First-principles data

With r²SCAN+rVV10 with HSE06 band edges, we obtain for rhombohedral In6WO12(11-20) contacted by cubic NdTe(100) (remark: this method failed a lab check: a barrier's change between two metals on one substrate; 4f levels left out) an electron barrier of -0.29 eV and a hole barrier of 4.01 eV. With r²SCAN+rVV10 with HSE06 band edges, we obtain for Bi(0001) in contact with BaF2(111) (fluorite structure) an electron barrier of 3.65 eV. Calculations on Fm-3m ZrN(100) on P21/c NdPO4(010) with r²SCAN+rVV10 with HSE06 band edges (remark: this method failed a lab check: a barrier's change between two metals on one substrate; 4f levels left out) yield an electron barrier of 1.77 eV and a hole barrier of 5.75 eV. With r²SCAN+rVV10 with HSE06 band edges, we obtain for Ru(0001) in contact with BaWO4(001) (scheelite structure) an electron barrier of 2.01 eV. With r²SCAN+rVV10 with HSE06 band edges, we obtain for P4132 Ta3Al2C(100) on Ia-3 Sc2O3(100) (remark: this method failed a lab check: a barrier's change between two metals on one substrate) an electron barrier of 1.29 eV and a hole barrier of 4.40 eV. Calculations on α-FeSi2 on Si(001), with segregated S with r²SCAN with HSE06 band edges (remark: this method failed its lab check) yield an electron barrier of 0.76 eV and a hole barrier of 0.36 eV. With r²SCAN with HSE06 band edges, we obtain for a ScSe/GaAs(100) Schottky junction (remark: this method failed its lab check) an electron barrier of 0.64 eV and a hole barrier of 0.59 eV. Calculations on rhombohedral Sr2NI(0001) contacted by monoclinic TaAs2(100) with r²SCAN+rVV10 with HSE06 band edges (remark: this method failed a lab check: a barrier's change between two metals on one substrate) yield an electron barrier of 0.89 eV and a hole barrier of 1.91 eV. Calculations on HfO2(011) [Pbca] contacted by orthorhombic NiSb2(010) with r²SCAN+rVV10 with HSE06 band edges (remark: this method failed a lab check: a barrier's change between two metals on one substrate) yield an electron barrier of 2.41 eV and a hole barrier of 3.60 eV. Calculations on Pm-3m ScPd3(110) on Pna21 MgGeN2(010) with r²SCAN+rVV10 with HSE06 band edges (remark: this method failed a lab check: a barrier's change between two metals on one substrate) yield an electron barrier of 2.08 eV and a hole barrier of 2.08 eV. With r²SCAN with HSE06 band edges, we obtain for a ScGa/GaN(0001) Schottky junction (remark: this method failed its lab check) an electron barrier of 0.61 eV and a hole barrier of 2.55 eV. Calculations on a VNi2Ga/Cd2SeTe(110) Schottky junction with r²SCAN with HSE06 band edges (remark: this method failed its lab check) yield an electron barrier of -0.24 eV and a hole barrier of 1.34 eV. Calculations on hexagonal YInO3(10-10) contacted by cubic TiC(100) with r²SCAN+rVV10 with HSE06 band edges (remark: this method failed a lab check: a barrier's change between two metals on one substrate) yield an electron barrier of 0.98 eV and a hole barrier of 2.59 eV. With r²SCAN with HSE06 band edges, we obtain for a Ni2P/ZnO(000-1) Schottky junction (remark: this method failed its lab check) an electron barrier of -0.51 eV and a hole barrier of 3.01 eV. Calculations on Ru2Si on Si(110), with segregated Ge with r²SCAN with HSE06 band edges (remark: this method failed its lab check) yield an electron barrier of 0.65 eV and a hole barrier of 0.47 eV. With r²SCAN+rVV10 with HSE06 band edges, we obtain for tetragonal Ca2ZnN2(001) contacted by orthorhombic TiGe2(001) (remark: this method failed a lab check: a barrier's change between two metals on one substrate) an electron barrier of 0.51 eV and a hole barrier of 1.09 eV.